HSE06 ΔSCF on r2SCAN+rVV10 geometries gives a Cl atom (bonded to Ta; Cl-Ta 2.31 Å; one of 2 alike) of intact adsorbed TaCl5 on bare, unpassivated (-111) surface of the monoclinic polymorph of ZrO$_{2}$ (surface coverage 0.75 nm⁻²) (remark: its lab check passed, but had no case like this) a Cl 2p3/2 core ionization energy (relative to the vacuum level of the surface with no adsorbate, calibrated using one experimental peak) of 204.12 eV.
r2SCAN on HSE06 geometries predicts that As on Ge's site next to a vacancy of Ge in rutile GeO2 (space group P42/mnm) (charge -2, spin 1/2, about C1 symmetry, nucleus: Ge with 6 O at 1.74 to 1.97 Å, 1.91 Å from the atom with the most spin) (remark: the isotropic part lacks core polarization) has an a$_{iso}$(⁷³Ge) of 10.6 MHz and an anisotropic ⁷³Ge hyperfine coupling constant b (A∥ = a + 2b) of 0.34 MHz.